CH₃C(C)C(CH)CH₃* → CH₃C(C)C(C)CH₃* + H* on Ru(101̄1); RPBE//rev-vdW-DF2; ETS − EIS, with the adsorbed reactant as initial state 0.40 eV
reaction cyclo[CH(SiCl3)CHCHCHCH]* → cyclo[CH(SiCl2)CHCHCHCH]* + Cl* on Ni/Si-terminated NiSi(010) (axes b < a < c); optB88-vdW//rev-vdW-DF2 (remark: the same calculation in rev-vdW-DF2 missed its lab check); ETS − EIS, with the adsorbed reactant as initial state 1.44 eV; ETS relative to the gas-phase reactant -0.84 eV
MoF(a) → Mo(a) + F(a) dissociation step on the Mo(111) facet; optB88-vdW//rev-vdW-DF2 (remark: the same calculation in rev-vdW-DF2 missed its lab check); ETS − EIS, with the adsorbed reactant as initial state 0.45 eV
the reaction Co(tmeda)* → Co* + tmeda* on Si-terminated CoSi2(111) precovered with 2.7 Co per nm², 1.12 nm² cell, tmeda: tetramethylethylenediamine; r2SCAN+rVV10//rev-vdW-DF2 (remark: the same calculation in rev-vdW-DF2 missed its lab check on clean surfaces' barriers; may include the slab's own magnetism; the barrier may be far too high, as the path may not begin at the reactant's lowest pose); ETS − EIS, with the adsorbed reactant as initial state 1.49 eV; reverse activation energy relative to the separately adsorbed products 1.47 eV
the reaction CH3N(C)CH2CNCH2* → CH3N(C)CH2CNCH* + H* on Ni(111); RPBE//rev-vdW-DF2; ETS − EIS, with the adsorbed reactant as initial state 0.59 eV
decomposition step of surface-bound cyclic CH₂CHCHCH₂CHCHCHCH to cyclic CH₂CHCHCHCHCHCHCH plus adsorbed H on Cu(111); optB88-vdW//rev-vdW-DF2 (remark: the same calculation in rev-vdW-DF2 missed its lab check); ETS − EIS, with the adsorbed reactant as initial state 0.71 eV; ETS relative to the gas-phase reactant -0.06 eV
dissociation of WO(N(CH₃)₂)* into W(N(CH₃)₂)* and O* on the W(110) surface; RPBE//rev-vdW-DF2; ETS − EIS, with the adsorbed reactant as initial state 1.32 eV
the reaction Ti(NH3)Br2* → Ti(HBr)(NH2)Br* on N/Ti-terminated TiN(100); r2SCAN+rVV10//rev-vdW-DF2 (remark: the same calculation in rev-vdW-DF2 missed its lab check); ETS − EIS, with the adsorbed reactant as initial state 1.75 eV
the reaction CH2C* → CH2* + C* on Al/Ir-terminated IrAl(110); r2SCAN+rVV10//rev-vdW-DF2 (remark: the same calculation in rev-vdW-DF2 missed its lab check); ETS − EIS, with the adsorbed reactant as initial state 2.08 eV
Mo(OH)(ads) → MoO(ads) + H(ads) on Si-terminated Mo₅Si₃(110); optB88-vdW//rev-vdW-DF2 (remark: the same calculation in rev-vdW-DF2 missed its lab check; the barrier may be too low, as DFT didn't follow the whole path); ETS − EIS, with the adsorbed reactant as initial state 1.12 eV
the reaction CNH2* → CNH* + H* on Sc/Si-terminated ScSi(010) (axes c < a < b); r2SCAN+rVV10//rev-vdW-DF2 (remark: the same calculation in rev-vdW-DF2 missed its lab check; the program warned about an electronic state); ETS − EIS, with the adsorbed reactant as initial state 0.96 eV
the reaction CH3C(CH2)(CH3)N* → CH3C(CH2)CH3* + N* on Al-terminated Al3Ta(110); optB88-vdW//rev-vdW-DF2 (remark: the same calculation in rev-vdW-DF2 missed its lab check); ETS − EIS, with the adsorbed reactant as initial state 0.69 eV
elementary step SiCl₃I* → SiCl₃* + I* at the Co/Si-terminated (100) surface of CoSi; optB88-vdW//rev-vdW-DF2 (remark: the same calculation in rev-vdW-DF2 missed its lab check); ETS − EIS, with the adsorbed reactant as initial state 0.14 eV; ETS relative to the gas-phase reactant -0.94 eV
the reaction CH3O* → HCHO* + H* on Si/Ti-terminated C54-TiSi2(131) (axes a < b < c); r2SCAN+rVV10//rev-vdW-DF2 (remark: the same calculation in rev-vdW-DF2 missed its lab check; the surface itself rearranges; the barrier may be too low, as DFT didn't follow the whole path); ETS − EIS, with the adsorbed reactant as initial state 1.41 eV
decomposition of surface-bound SiCl₃N(CH₃)₂ to surface-bound N(CH₃)₂ and SiCl₃ on silicon-terminated TaSi₂(101̄2); optB88-vdW//rev-vdW-DF2 (remark: the same calculation in rev-vdW-DF2 missed its lab check); ETS − EIS, with the adsorbed reactant as initial state 1.26 eV; ETS relative to the gas-phase reactant 0.41 eV
elementary step AlCl₃I* → AlCl₂I* + Cl* at the Al/Sc-terminated (111) surface of Al₃Sc; r2SCAN+rVV10//rev-vdW-DF2 (remark: the same calculation in rev-vdW-DF2 missed its lab check); ETS − EIS, with the adsorbed reactant as initial state 0.21 eV
Ir–ligand bond scission in Ir(CH₃C(O)CC(CH₃)O)(acac)* yielding Ir(acac)* + CH₃C(O)CC(CH₃)O* on Ir(111), acac: acetylacetonate; r2SCAN+rVV10//rev-vdW-DF2 (remark: the same calculation in rev-vdW-DF2 missed its lab check); ETS − EIS, with the adsorbed reactant as initial state 0.96 eV
reaction Ti(N(CH3)2)Cl2* → Ti(N(CH3)2)Cl* + Cl* on Al-terminated γ-TiAl(110); optB88-vdW//rev-vdW-DF2 (remark: the same calculation in rev-vdW-DF2 missed its lab check); ETS − EIS, with the adsorbed reactant as initial state 0.49 eV
*CH₃CH₂CH₂CH₂ → *CH₃CH₂CH₂CH + *H on theta-CuAl₂(001) (Al-terminated); RPBE//rev-vdW-DF2; ETS − EIS, with the adsorbed reactant as initial state 1.55 eV
CH₂(ads) → CH(ads) + H(ads) on Si-terminated NbSi₂(101̄2); optB88-vdW//rev-vdW-DF2 (remark: the same calculation in rev-vdW-DF2 missed its lab check); ETS − EIS, with the adsorbed reactant as initial state 0.58 eV
elementary step CH₃CH(CH₃)NC(CH₃)(O)NC(CH₃)CH₃* + * → CH₃CH(CH₃)NC(CH₃)O* + CH₃C(CH₃)N* on Co(0001); rev-vdW-DF2 (remark: this method missed its lab check); ETS − EIS, with the adsorbed reactant as initial state 0.13 eV
reaction Mo(N(CH3)2)2* → Mo(CH3NCH2)(N(CH3)2)* + H* on Si-terminated Mo3Si(110); rev-vdW-DF2 (remark: this method missed its lab check; the barrier may be too low, as DFT didn't follow the whole path); ETS − EIS, with the adsorbed reactant as initial state 0.99 eV
C₂H₆* → 2 CH₃* on the Ru/Si-terminated (110) surface of CsCl-type RuSi; r2SCAN+rVV10//rev-vdW-DF2 (remark: the same calculation in rev-vdW-DF2 missed its lab check); ETS − EIS, with the adsorbed reactant as initial state 2.69 eV; ETS relative to the gas-phase reactant 2.39 eV
Ta(NH₃)Br(ads) → Ta(NH₂)Br(ads) + H(ads) on ε-TaN(101̄1) (N termination); RPBE//rev-vdW-DF2; ETS − EIS, with the adsorbed reactant as initial state 0.67 eV
reaction AlH3(N(CH3)3)* → AlH3* + N(CH3)3* on Al/Ni-terminated NiAl(110) precovered with 3.2 CH2CHCH2 per nm², 0.94 nm² of surface per periodic cell; RPBE//rev-vdW-DF2 (remark: only an estimate, as no saddle converged; the top lies below the separated reactants or products); ETS − EIS, with the adsorbed reactant as initial state -0.02 eV; ETS relative to the gas-phase reactant -0.11 eV
the reaction SiN(C(CH3)(NCH3))(CH3)* → Me-amd* + Si* on Rh(111), Me-amd: N,N'-dimethylacetamidinate; rev-vdW-DF2 (remark: this method missed its lab check); ETS − EIS, with the adsorbed reactant as initial state 0.30 eV
the reaction Mo((CH3)3CN)2(N(CH3)2)2(NH2)* → Mo((CH3)3CN)2(HN(CH3)2)(N(CH3)2)(NH)* on Mo/N-terminated β-Mo2N(001); RPBE//rev-vdW-DF2 (remark: the program warned about an electronic state; a much lower path may exist); ETS − EIS, with the adsorbed reactant as initial state 1.38 eV
cleavage of SiF₂CH₃* into CH₃* and SiF₂* on MnP-type RhSi(011) terminated by Si (axis convention b < a < c); r2SCAN+rVV10//rev-vdW-DF2 (remark: the same calculation in rev-vdW-DF2 missed its lab check); ETS − EIS, with the adsorbed reactant as initial state 0.56 eV
decomposition of adsorbed SiHCl₃ to adsorbed SiHCl₂ and adsorbed Cl on the silicon-terminated (101̄1) face of hexagonal MoSi₂; RPBE//rev-vdW-DF2 (remark: the saddle is mainly another motion than the bond's breaking; further bonds break past the saddle; the reactant is unbound in this method, so this means little); ETS − EIS, with the adsorbed reactant as initial state 0.68 eV